MgCu5 in #155, neutral interstitial H atom (H_{i}), calculated in a cell of 24 atoms by N12 → density of states within about 0.4 eV of the Fermi energy 0.266 states/eV per atom